First-principles data

crystal  system  functional  remark  ε(+1/0) − E_VBM, a-InGaZnO4 [eV]
V_O near the a-SiO2/a-InGaZnO4 interface, model 2  distance from interface 1 into the amorphous InGaZnO4: 2.3 Å  TASK  one site in one model; a metastable level in HSE06; includes a wider rearrangement of the stack; the same calculation in HSE06 missed its lab check  1.34